Compound; Symmetry; Case; Functional; Calculated bandgap energy [eV]
monoclinic Li₅RuO₄; C2/m; -; HSE06; 2.73
tetragonal Ti₃Ru₂Cu; P4/mmm; -; r²SCAN; 0.00
orthorhombic Sr₂CaMgCl₈; Cmmm; biaxially strained by +2% in the (100) plane; HSE06; 6.14
orthorhombic CSe₂; Cmce; -; DD-r²SCANH; 3.32